formula	space group	case	theory	result
CaRu2P2	I4/mmm, #139	lattice fixed to that of YbRu2P2	DFT-HSE06	density of states within about 0.2 eV of the Fermi level 0.204 states/eV per atom
Ga4NP2Sb	P3m1, #156	-	PET-OMat-S (machine-learned potential)	formation energy -0.11 eV per atom
ordered Mo0.5W0.5TiSi2	Pmm2, #25	-	SevenNet-l3i5 (machine-learned potential)	formation energy -0.39 eV per atom
SbAsSSe2	C2/m, #12	-	PET-OMat-S+D3(BJ) (machine-learned potential)	volume 23.8 Å³ per atom